Q: What does PBEsol+SOC give for Au3 Zr5 [P4/mmm, #123]?
A: The electronic DOS in a window of about ±0.2 eV centered on the Fermi energy is 0.763 states/eV per atom.

Q: What does TM give for F6 Hg1 Ir1 [R-3, #148]?
A: The theoretical VBM–CBM gap is 0.0 eV.